Within DFT (r2SCAN), KAgV2O6 (C2/c) is found to have a magnetic moment of 0.00 μB/atom. Sr2HfTiO6 (P2_1/c) was studied in r2SCAN+U, where its magnetic moment equals 0.00 μB/atom. Ni2SiO4 (Fd-3m) was studied in DFT (r2SCAN), where its magnetic moment equals 0.00 μB/atom. Within r2SCAN+rVV10, Mg2GeSe4 (I-42m) is found to have a magnetic moment of 0.00 μB/atom.